DFT results

Task: estimate the GGA-PBE result for the (112̄0) facet of trigonal copper indium oxide (CuInO₂) (#156) (5.2 Å thin film).
Answer: electron affinity 4.62 eV